V at the Σ3 symmetric tilt boundary with (112) boundary plane and [1-10] tilt axis in fcc Cu, on the most open Cu site of the GB, 1 solute/0.63 nm² by r2SCAN (remark: this method missed its lab check) => energy change on moving the solute from a substitutional site in bulk Cu to the segregation site -0.16 eV
Zr segregated to the coincidence interface between Cu(001) and TiN(001), solute on an Cu site 0.8 Å from the interface, one per 0.83 nm², 13:9 cell match, 33.7° rotation, TiN strain 1.5% and 1.5% by r2SCAN (remark: not checked against measurements; an idealized interface, with no sites tried inside the TiN) => energy change on moving the solute from a substitutional site in bulk Cu to the segregation site -1.30 eV